tetragonal Pd₄CoNiIn₆ (I4/mmm) by HSE06 => net spin moment 0.15 μB per atom
orthorhombic FeIr₃Ni₂ (Cmmm), same cell size and shape as FeCo₃Ni₂ by r2SCAN => net spin moment 0.53 μB per atom
β-CrPO4 (Cmcm), spins alternating (010) planes by mBJ => net spin moment 0.00 μB per atom
FeO (P63/mmc), spins parallel by HSE06 (remark: doubtful: the run may have ended in a false, metastable or unconverged electronic or spin state) => net spin moment 2.00 μB per atom
tetragonal Ni₉AlSn₂ (I4/mmm), I4/mmm atomic arrangement with 67% mixed pairs by GAM => net spin moment 0.06 μB per atom
rhombohedral TaVS₂Se₂ (R3m) by rev-vdW-DF2+SOC => net spin moment 0.13 μB per atom
tetragonal Sr₃Sc₂Cr₂As₂O₅ (I4/mmm), same cell size and shape as Ba₃Sc₂Cr₂As₂O₅ by r2SCAN => net spin moment 0.00 μB per atom
cubic MnCo₂Si (Fm3̄m), same cell size and shape as MnRh₂Si by OFR2 => net spin moment 1.25 μB per atom [experiment: unstrained MnCo2Si (Fm-3m): saturation moment per atom = 1.27 μB]
cubic PrPd₂In (Fm3̄m), same cell size and shape as PrAg₂In by PBEsol => net spin moment 0.54 μB per atom
hexagonal MnFeGe (P6₃/mmc) by WC => net spin moment 0.89 μB per atom
tetragonal Mn₂RuGaN (P4/mmm) by WC => net spin moment 0.80 μB per atom
Na2ScTiO4 (P2/m) by LAK => net spin moment 0.12 μB per atom
NaMoIn2F6 (I4/mmm) by r2SCAN => net spin moment 0.30 μB per atom
rhombohedral CaLa₂MnO₆ (R3̄) by PBEsol+SOC => net spin moment 0.30 μB per atom
TaRuCoGa (F-43m), +1% biaxial strain in the (111) plane by HISS => net spin moment 0.25 μB per atom
cubic CoRu₂Sb (Fm3̄m) by PBEsol => net spin moment 0.67 μB per atom
LuNi5 (P6/mmm) by LDA => net spin moment 0.00 μB per atom
orthorhombic RuPt₄NiAl₄ (Amm2) by BEEF-vdW => net spin moment 0.04 μB per atom
rhombohedral LaCrO₃ by LDA => net spin moment 0.00 μB per atom
tetragonal Ir₂CoPt (P4mm), 90° spin-spiral state by HSE06 => net spin moment 0.00 μB per atom
orthorhombic Y₄Co₃Zn (Pmm2), biaxial ε∥ = +1%, (010) plane by PBEsol => net spin moment 0.15 μB per atom
monoclinic MnWCo₃ (Cc), same cell size and shape as TaWCo₃ by HSE06 => net spin moment 1.61 μB per atom
tetragonal Cs₂CrF₅ (P4/mmm) by PBEsol => net spin moment 0.00 μB per atom
tetragonal CsTlVF₂Br₄ (I4̄m2) by PBEsol => net spin moment 0.11 μB per atom